DFT results

Q: What does r2SCAN+rVV10 give for orthorhombic ZnSiN2 in Pna21 (uniaxial [100] strain of +0.5%)?
A: The hole mass (harmonic mean over directions) is 1.158 m_e.

Q: What does PW91 give for rhombohedral LiBS2 in R3m (pressure: 8 GPa)?
A: The hole mass (harmonic mean over directions) is 0.791 m_e.

Task: estimate the WC result for rhombohedral YInN2 in R-3m.
Answer: hole mass (harmonic mean over directions) 0.642 m_e

Task: estimate the PBEsol+U result for tetragonal Ba2AlNbO6 in P4/mmm (remark: doubtful: the gap is so narrow that the bands may be inverted).
Answer: hole mass (harmonic mean over directions) 1.317 m_e

Q: What does DFT (LDA) give for TiWO5 in I4mm (remark: doubtful)?
A: The hole mass (harmonic mean over directions) is 1.396 m_e.

Task: estimate the DFT (r2SCAN) result for monoclinic Pb3SnTi2O9 in Pm (remark: doubtful).
Answer: hole mass (harmonic mean over directions) 0.608 m_e

Q: What does PBE+D3(BJ) give for Al3B3As4P2 in Amm2 (remark: doubtful: the gap is so narrow that the bands may be inverted)?
A: The hole mass (harmonic mean over directions) is 0.526 m_e.

Task: estimate the DFT-PBEsol result for monoclinic Be2MgZn2O5 in Cm ((001) in-plane biaxial strain of -3%) (remark: doubtful).
Answer: hole mass (harmonic mean over directions) 1.549 m_e